Calculated properties

Within RPBE-D3//r2SCAN+rVV10, Zr(NEt2)4 adsorbed on α-cristobalite SiO2(101) with 4.9 single silanols per nm² (undissociated, 0.61 molecules/nm²) (remark: the same calculation in r2SCAN+rVV10 missed its lab check; at best metastable, as a reacted form is lower in r2SCAN+rVV10) is found to have a ΔE_ads (negative means binding) of -1.10 eV. SiMe3(NEt2) adsorbed on bare θ-TaN(0001), ending in Ta (undissociated, 1.12 molecules/nm²) was studied in r2SCAN+rVV10 (remark: this method missed its lab check; the surface is metastable, as it has a lower form; at best metastable, as a reacted form is lower in r2SCAN+rVV10), where its ΔE_ads (negative means binding) equals -1.13 eV. Within ωB97M-V//r2SCAN+rVV10, SiHMe3 adsorbed on bare InP(110) (undissociated, 0.68 molecules/nm²) (remark: the same calculation in r2SCAN+rVV10 missed its lab check) is found to have a ΔE_ads (negative means binding) of -0.74 eV. Al(Me-amd)(CH₃)₂* on mixed Al/Rh-terminated RhAl(110) (Me-amd: N,N'-dimethylacetamidinate) was studied in RPBE//rev-vdW-DF2 (remark: the same calculation in rev-vdW-DF2 missed its lab check), where its binding energy to the surface (negative if bound) equals 0.22 eV and its reaction energy to form it from solid aluminum and gaseous CH₄, NH₃ and H₂ equals 5.86 eV.